Calculated properties

We ran RPBE + transition-state theory with r2SCAN vibrations on HfSi (Pnma) (0.2 at.% excess Si) (remark: the same calculation in r2SCAN missed its lab check on diffusion in compounds; a lower path may exist) and found that its Arrhenius activation energy at 300 °C of the net-transport (not tracer) diffusivity of Si (along b) is 3.06 eV, its log10 of the net-transport (not tracer) diffusivity of Si in cm²/s at 100 °C (along b) is -47.3, its log10 of the net-transport (not tracer) diffusivity of Si in cm²/s at 300 °C (along b) is -32.9 and its log10 of the net-transport (not tracer) diffusivity of Si in cm²/s at 400 °C (along b) is -28.9.
When Ti5Si3 (P63/mcm) (stoichiometric crystal) is calculated with r2SCAN + transition-state theory with r2SCAN vibrations (remark: this method missed its lab check on diffusion in compounds; uses lower magnetic states in which it wasn't relaxed; a lower path may exist), the Arrhenius activation energy at 300 °C of the net-transport (not tracer) diffusivity of Si (along c) is 4.13 eV, the log10 of the net-transport (not tracer) diffusivity of Si in cm²/s at 100 °C (along c) is -55.2, the log10 of the net-transport (not tracer) diffusivity of Si in cm²/s at 300 °C (along c) is -35.7, the log10 of the net-transport (not tracer) diffusivity of Si in cm²/s at 400 °C (along c) is -30.3, the prefactor of the net-transport (not tracer) diffusivity of Si (along c) is 4 cm²/s and the activation volume of the net-transport (not tracer) diffusivity of Si (along c) is 0.27 atomic volumes.
When TiSi2 (Cmcm) (0.2 at.% excess Si) is calculated with PBEsol + transition-state theory with r2SCAN vibrations (remark: the same calculation in r2SCAN missed its lab check on diffusion in compounds; leaves out a mechanism that could be faster; a lower path may exist), the Arrhenius activation energy at 300 °C of the net-transport (not tracer) diffusivity of Si (along c) is 1.85 eV, the log10 of the net-transport (not tracer) diffusivity of Si in cm²/s at 100 °C (along c) is -26.3, the log10 of the net-transport (not tracer) diffusivity of Si in cm²/s at 300 °C (along c) is -17.5 and the log10 of the net-transport (not tracer) diffusivity of Si in cm²/s at 400 °C (along c) is -15.1.
When TiSi (Pnma) (stoichiometric crystal) is calculated with RPBE + transition-state theory with r2SCAN vibrations (remark: the same calculation in r2SCAN missed its lab check on diffusion in compounds; leaves out a mechanism that could be faster; a lower path may exist), the Arrhenius activation energy at 300 °C of the net-transport (not tracer) diffusivity of Si (along a) is 4.66 eV, the log10 of the net-transport (not tracer) diffusivity of Si in cm²/s at 100 °C (along a) is -62.2, the log10 of the net-transport (not tracer) diffusivity of Si in cm²/s at 300 °C (along a) is -40.3 and the log10 of the net-transport (not tracer) diffusivity of Si in cm²/s at 400 °C (along a) is -34.2.
When HfSi2 (Cmcm) (0.2 at.% excess Si) is calculated with r2SCAN + transition-state theory with r2SCAN vibrations (remark: this method missed its lab check on diffusion in compounds; a lower path may exist), the Arrhenius activation energy at 300 °C of the net-transport (not tracer) diffusivity of Si (along b) is 2.72 eV, the log10 of the net-transport (not tracer) diffusivity of Si in cm²/s at 100 °C (along b) is -37.1, the log10 of the net-transport (not tracer) diffusivity of Si in cm²/s at 300 °C (along b) is -24.3, the log10 of the net-transport (not tracer) diffusivity of Si in cm²/s at 400 °C (along b) is -20.7, the prefactor of the net-transport (not tracer) diffusivity of Si (along b) is 0.5 cm²/s and the activation volume of the net-transport (not tracer) diffusivity of Si (along b) is 1.27 atomic volumes.
We ran r2SCAN + transition-state theory with r2SCAN vibrations on ScSi (Cmcm) (0.2 at.% excess Si) (remark: this method missed its lab check on diffusion in compounds; a lower path may exist) and found that its Arrhenius activation energy at 300 °C of the net-transport (not tracer) diffusivity of Si (along a) is 2.13 eV, its log10 of the net-transport (not tracer) diffusivity of Si in cm²/s at 100 °C (along a) is -34.8, its log10 of the net-transport (not tracer) diffusivity of Si in cm²/s at 300 °C (along a) is -24.8, its log10 of the net-transport (not tracer) diffusivity of Si in cm²/s at 400 °C (along a) is -22.0, its prefactor of the net-transport (not tracer) diffusivity of Si (along a) is 9e-07 cm²/s and its activation volume of the net-transport (not tracer) diffusivity of Si (along a) is 1.29 atomic volumes.
We ran PBEsol + transition-state theory with r2SCAN vibrations on Rh2Si (Pnma) (0.2 at.% excess Si) (remark: the same calculation in r2SCAN missed its lab check on diffusion in compounds; a lower path may exist) and found that its Arrhenius activation energy at 300 °C of the net-transport (not tracer) diffusivity of Si (along c) is 1.68 eV, its log10 of the net-transport (not tracer) diffusivity of Si in cm²/s at 100 °C (along c) is -28.2, its log10 of the net-transport (not tracer) diffusivity of Si in cm²/s at 300 °C (along c) is -20.2 and its log10 of the net-transport (not tracer) diffusivity of Si in cm²/s at 400 °C (along c) is -18.0.
We ran RPBE + transition-state theory with r2SCAN vibrations on RhSi (Pnma) (stoichiometric crystal) (remark: the same calculation in r2SCAN missed its lab check on diffusion in compounds; a lower path may exist) and found that its Arrhenius activation energy at 300 °C of the net-transport (not tracer) diffusivity of Si (along c) is 3.14 eV, its log10 of the net-transport (not tracer) diffusivity of Si in cm²/s at 100 °C (along c) is -42.4, its log10 of the net-transport (not tracer) diffusivity of Si in cm²/s at 300 °C (along c) is -27.6 and its log10 of the net-transport (not tracer) diffusivity of Si in cm²/s at 400 °C (along c) is -23.5.
We ran RPBE + transition-state theory with r2SCAN vibrations on IrSi (Pnma) (0.2 at.% excess Ir) (remark: the same calculation in r2SCAN missed its lab check on diffusion in compounds; the perfect crystal would probably distort at 0 K; a lower path may exist; the crystal distorts easily, so it may depend on the cell; may not be converged with the cell's size) and found that its Arrhenius activation energy at 300 °C of the net-transport (not tracer) diffusivity of Si (along a) is 1.87 eV, its log10 of the net-transport (not tracer) diffusivity of Si in cm²/s at 100 °C (along a) is -30.7, its log10 of the net-transport (not tracer) diffusivity of Si in cm²/s at 300 °C (along a) is -21.9 and its log10 of the net-transport (not tracer) diffusivity of Si in cm²/s at 400 °C (along a) is -19.4.
When NiSi (Pnma) (0.2 at.% excess Ni) is calculated with PBEsol + transition-state theory with r2SCAN vibrations (remark: the same calculation in r2SCAN missed its lab check on diffusion in compounds; a lower path may exist), the Arrhenius activation energy at 300 °C of the net-transport (not tracer) diffusivity of Si (along c) is 2.32 eV, the log10 of the net-transport (not tracer) diffusivity of Si in cm²/s at 100 °C (along c) is -33.5, the log10 of the net-transport (not tracer) diffusivity of Si in cm²/s at 300 °C (along c) is -22.6 and the log10 of the net-transport (not tracer) diffusivity of Si in cm²/s at 400 °C (along c) is -19.6.
We ran r2SCAN + transition-state theory with r2SCAN vibrations on CaSi2 (R-3m) (0.2 at.% excess Ca) (remark: this method missed its lab check on diffusion in compounds; a lower path may exist; may not be converged with the cell's size) and found that its Arrhenius activation energy at 300 °C of the net-transport (not tracer) diffusivity of Si (along c) is 4.41 eV, its log10 of the net-transport (not tracer) diffusivity of Si in cm²/s at 100 °C (along c) is -61.4, its log10 of the net-transport (not tracer) diffusivity of Si in cm²/s at 300 °C (along c) is -40.2, its log10 of the net-transport (not tracer) diffusivity of Si in cm²/s at 400 °C (along c) is -34.6, its prefactor of the net-transport (not tracer) diffusivity of Si (along c) is 0.03 cm²/s and its activation volume of the net-transport (not tracer) diffusivity of Si (along c) is -0.03 atomic volumes.